First-principles data

We ran DFT (PBEsol) on Ru$_{2}$ScSi$_{2}$ (No. 139) (remark: doubtful: it relaxed to a cell whose proportions differ from the given one's by over 8%) and found that its electronic density of states near the Fermi level (within about 0.4 eV) is 0.519 states/eV per atom and its Γ-point frequency of the computational cell's topmost phonon branch is 460.4 cm⁻¹.
We ran DFT (PBEsol) on MgNi$_{2}$Sb (No. 71) and found that its electronic density of states near the Fermi level (within about 0.4 eV) is 0.448 states/eV per atom and its Γ-point frequency of the computational cell's topmost phonon branch is 290.9 cm⁻¹.
When AgAs$_{2}$F$_{12}$ (No. 2) is calculated with r2SCAN+D3(BJ), the electronic density of states near the Fermi level (within about 0.4 eV) is 0.195 states/eV per atom and the Γ-point frequency of the computational cell's topmost phonon branch is 762.0 cm⁻¹.
We ran HSE06+D3(BJ) on Nb$_{3}$SeTe$_{8}$ (No. 12) ([100]–[010] shear strain: +3.38%) and found that its electronic density of states near the Fermi level (within about 0.4 eV) is 0.443 states/eV per atom, its strain energy E$_{s}$ is 2.183 meV per atom and its τ is 0.803 GPa.
When N$_{2}$YZr (No. 12) is calculated with HSE06 hybrid DFT, the electronic density of states near the Fermi level (within about 0.4 eV) is 0.210 states/eV per atom and the Γ-point frequency of the computational cell's topmost phonon branch is 551.6 cm⁻¹.
When TiMo3Se2Te6 (P3m1) (+2% uniaxial strain along [1-100]) is calculated with mBEEF, the electronic density of states near the Fermi level (within about 0.4 eV) is 0.236 states/eV per atom.
We ran HSE06 hybrid DFT on MoV$_{2}$W (No. 47) and found that its electronic density of states near the Fermi level (within about 0.4 eV) is 0.732 states/eV per atom, its Γ-point frequency of the computational cell's topmost phonon branch is 311.7 cm⁻¹ and its ΔH$_{mix}$ relative to VMo (Cmmm) and VW (Cmmm) is 0.507 meV per atom.
When CoCu$_{10}$Pt (No. 12) is calculated with TM, the electronic density of states near the Fermi level (within about 0.4 eV) is 0.409 states/eV per atom, the degree of spin polarisation around E$_{F}$ is -22.77 % and the maximum local spin moment is 1.685 μ_B.
When TiCoS2 (P-31m) is calculated with DFT (PBEsol) (remark: doubtful), the electronic density of states near the Fermi level (within about 0.4 eV) is 0.889 states/eV per atom, the degree of spin polarisation around E$_{F}$ is 10.54 %, the Voigt–Reuss–Hill shear modulus is 40.66 GPa, the E$_{VRH}$ is 108.2 GPa, the Γ-point frequency of the computational cell's topmost phonon branch is 400.3 cm⁻¹ and the maximum local spin moment is 1.351 μ_B.
We ran HSEsol on Al$_{8}$La$_{3}$Sr (No. 156) and found that its electronic density of states near the Fermi level (within about 0.4 eV) is 0.510 states/eV per atom.
When Sr2SnSi2 (P2/m) is calculated with HSE06 hybrid DFT, the electronic density of states near the Fermi level (within about 0.4 eV) is 0.306 states/eV per atom and the Γ-point frequency of the computational cell's topmost phonon branch is 436.9 cm⁻¹.
When BaMg (No. 51) is calculated with HSEsol, the electronic density of states near the Fermi level (within about 0.4 eV) is 0.833 states/eV per atom.
When CuPSe (Pnma) (on the lattice of CuPS) is calculated with HSE12s, the electronic density of states near the Fermi level (within about 0.4 eV) is 0.089 states/eV per atom.
We ran r2SCAN meta-GGA on Ca$_{6}$GaInO$_{2}$ (No. 225) and found that its electronic density of states near the Fermi level (within about 0.4 eV) is 0.520 states/eV per atom and its Γ-point frequency of the computational cell's topmost phonon branch is 335.9 cm⁻¹.
When PbSn$_{2}$Ta$_{9}$ (No. 12) is calculated with vdW-DF-C09, the electronic density of states near the Fermi level (within about 0.4 eV) is 0.709 states/eV per atom.
When Co$_{2}$FeGe (No. 123) is calculated with DFT-LDA, the electronic density of states near the Fermi level (within about 0.4 eV) is 1.097 states/eV per atom, the degree of spin polarisation around E$_{F}$ is -60.40 % and the maximum local spin moment is 2.596 μ_B.